{"compound": "Ge₇C", "space_group": "Pmm2", "method": "r²SCAN", "lattice constant a [Å]": 3.816, "lattice parameter b [Å]": 7.670, "c lattice constant [Å]": 5.396, "ρ_calc [g/cm³]": 5.472, "mean nearest-neighbor separation [Å]": 2.233}
{"compound": "Ge₄RuP₄", "space_group": "P1", "system": "(001) biaxial strain, ε = +1.5%", "method": "HSE06", "lattice constant a [Å]": 5.142, "lattice parameter b [Å]": 5.852, "c lattice constant [Å]": 6.298, "ρ_calc [g/cm³]": 5.175, "mean nearest-neighbor separation [Å]": 2.351, "minimum first-shell distance around P [Å]": 2.312}
{"compound": "ZnAl2O4 spinel", "space_group": "Fd-3m", "method": "r²SCAN", "lattice constant a [Å]": 8.079, "ρ_calc [g/cm³]": 4.619, "mean nearest-neighbor separation [Å]": 1.917, "minimum first-shell distance around Al [Å]": 1.912, "largest Al–ligand distance in the first coordination shell [Å]": 1.912, "expt.": "a = 8.088 Å (spinel, 298 K), density 4.62 g/cm³ (gahnite)"}
{"compound": "TaNbPt2S6Se2", "space_group": "Cm", "system": "-1.5% biaxial strain in the (001) plane", "method": "rVV10", "lattice constant a [Å]": 11.31, "lattice parameter b [Å]": 6.962, "c lattice constant [Å]": 8.249, "ρ_calc [g/cm³]": 7.032, "mean nearest-neighbor separation [Å]": 2.454, "minimum first-shell distance around Nb [Å]": 2.382}